Simulation summary

With GFN1-xTB (tight binding), we obtain for tetragonal Ti$_{4}$O$_{5}$ (I4/m) (+2% biaxial strain in the (001) plane) a volume of 10.1 Å3/atom.
Calculations on hexagonal close-packed Ar (at 4 GPa) with DFT (LDA) yield a volume of 23.4 Å3/atom.